Calculated properties

* diffusion of the interstitial C along the Σ3 (112)[1-10] symmetric tilt grain boundary in fluorite CoSi2: PBEsol (remark: not checked against measurements; some host atoms leave their sites in the lowest form; the defect's lowest form includes an antisite, and might come apart) E_segr vs the same defect in bulk CoSi2 (<0 = bound) -0.62 eV
* tetragonal SrTiO3 in I4/mcm, Cr on Ti's site, charge +1, spin 1/2, about C1 symmetry, nucleus: Sr with 12 O at 2.65 to 2.95 Å, 3.31 Å from the atom with the most spin: HSE06 (remark: some of the distortion may be the host's own; the isotropic part lacks core polarization) isotropic ⁸⁷Sr hyperfine coupling constant -0.32 MHz, ⁸⁷Sr anisotropic hyperfine coupling b (A∥ = a + 2b) -0.13 MHz
* Ga diffusion along the Σ7 (21-30)[0001] symmetric tilt grain boundary in hcp Ru: PBEsol (remark: the same calculation in r2SCAN missed its lab check) segregation energy relative to the most stable site in bulk Ru (negative = favourable) -0.96 eV
* gallium mononitride, Mo_i, charge +1, spin 1/2, about C3v symmetry, nucleus: Mo with 6 N at 2.25 to 2.36 Å and 6 Ga at 2.30 to 2.69 Å, part of the defect and with the most spin: HSE06 (remark: transition-metal guests' couplings missed their lab check; the orbital term is left out, and may be large) a_iso for molybdenum-95 78.1 MHz, molybdenum-95 axial hyperfine coupling b (A∥ = a + 2b) -22.7 MHz
* amorphous In-Ga-Zn oxide (In:Ga:Zn = 3:2:1), O atom (bonded to 1 In and 2 Ga; 2.50 Å from the defect) at an O vacancy holding one H (charge +1; as H on metal; the missing O was bonded to 1 In, 1 Ga and 1 Zn; nearest metals Ga at 1.8 Å, Zn at 1.9 Å, In at 2.3 Å, Ga at 3.2 Å and Ga at 3.5 Å): r2SCAN (remark: such values missed their lab check; a learned potential made the glass) electric quadrupole coupling constant C_Q of the O-17 nucleus 5.66 MHz, EFG tensor asymmetry 0.48
* gas-phase reaction Cu(iPr-amd) + H2O → Cu(OH) + HiPr-amd, iPr-amd: N,N'-diisopropylacetamidinato: ωB97M-V//PBE0-D3(BJ) (remark: not checked against measurements; unsure, as CCSD(T) disagrees) ΔG_rxn at 700 K and 1 bar 24 kJ mol⁻¹
* Rh(CH2CHCH2)3 adsorbed on the Rh(211) surface precovered with 11.2 × 10^14 H atoms/cm², supercell area of 1.78 nm²: rev-vdW-DF2 (remark: this method missed its lab check on clean surfaces) binding energy to the surface (negative if bound) -2.52 eV
* amorphous HfO2 surface with OH at an areal density of 6.7 nm⁻², surface Hf atom (bonded to 6 O, and to O of the adsorbate; 3.1 Å below the adsorbate-free surface's top heavy atom) beside the adsorbed product of the step O-H* + AlMe2(OiPr) → O-AlMe(OiPr)* + CH4, areal coverage of 0.84 per square nanometer: r2SCAN on r2SCAN+rVV10 geometries (remark: one small patch, and a learned potential made the glass; the product may have lower forms) ground-state Bader charge of Hf 2.68 e, q_Bader(Hf) with the core hole (hole charge included) 2.81 e
* trigonal lithium metaniobate, K_i: HSE06 (remark: the guest may have taken a host atom's site) nearest-neighbour K–O distance, charge state +1 2.31 angstrom, nearest-neighbour K–O distance, charge state 0 2.31 angstrom
* gallium monophosphide in F-43m, recoil event initiated on the phosphorus sublattice, primary knock-on atom with 4 bonds to Ga, given 39.1 eV of kinetic energy along [0.32 -0.48 1], 26° from head-on with a bonded neighbor, aimed 1.0 Å wide of the Ga atom 2.1 Å ahead, one 144-atom simulation at 0 K: r2SCAN molecular dynamics (remark: may be off, as a trajectory didn't conserve energy well) potential energy relative to the perfect crystal at 38.16 fs 12.85 eV, potential energy relative to the perfect crystal at 58.14 fs 19.30 eV, potential energy relative to the perfect crystal at 88.44 fs 22.61 eV, potential energy relative to the perfect crystal at 130.88 fs 26.64 eV, potential energy relative to the perfect crystal at 194.32 fs 27.93 eV, potential energy relative to the perfect crystal at 289.85 fs 21.07 eV
* adsorbate-free Pt(111) surface, ordered monolayer of the phosphonic acid C4H11O3P (R-PO(OH)2 → RPO3* + H2, R = butyl), surface density 4.28 molecules per nm², 2 in each cell: r2SCAN+rVV10 on rev-vdW-DF2 geometries (remark: not checked against measurements) reaction energy per molecule relative to the uncoated surface and gas-phase molecules (negative = favorable) -0.33 eV, bare-substrate work function 5.84 eV
* interstitial O near the interface of orthorhombic Hf0.5Zr0.5O2(100) on amorphous Al2O3, 0.6 Å into the orthorhombic Hf0.5Zr0.5O2 from interface 1, bonded to 1 Al + 1 Hf + 1 O + 1 Zr at charge +2, bonded to 1 Al + 1 Hf + 1 Zr at charge -2: r2SCAN (remark: one site in one model; the defect moves or rebonds away from this site; the same calculation in HSE06 missed its lab check) spacing of the (q/q−1) and (q+1/q) charge transition levels, U_eff = ε(q/q−1) − ε(q+1/q), at q = +1 -0.13 eV, spacing of the (q/q−1) and (q+1/q) charge transition levels, U_eff = ε(q/q−1) − ε(q+1/q), at q = 0 1.30 eV, spacing of the (q/q−1) and (q+1/q) charge transition levels, U_eff = ε(q/q−1) − ε(q+1/q), at q = -1 -0.31 eV